Calculated properties

We ran r2SCAN on Y3ScPt4Ag4 (Cm) and found that its shortest Y–neighbor distance in the first coordination shell is 2.863 angstrom and its maximum distance from Y to its first-shell neighbors is 3.259 angstrom.
When Y6AsP4Bi (C2/m) is calculated with r2SCAN, the shortest Y–neighbor distance in the first coordination shell is 2.793 angstrom and the maximum distance from Y to its first-shell neighbors is 3.041 angstrom.